Calculated properties

When a Mo(W) center (next to 2 S and 4 Se) in TaW3S5Se3 (Pm) (1/6 substitution) is calculated with rVV10, the density of states within about 0.4 eV of the Fermi level is 0.263 states/eV per atom.
We ran LDA on Sn3Ge4Si5 (Cm) and found that its density of states within about 0.4 eV of the Fermi level is 0.101 states/eV per atom.